Computed values

YCuGe (P$\bar{6}$m2, hexagonal)
functional: DFT-PBEsol
density: 6.718 g/cm³
mean distance to the nearest neighbour: 2.608 Å
lattice constant a: 4.145 Å
lattice constant c: 3.739 Å
mean distance from the Y site to its 12 nearest neighbours: 3.037 Å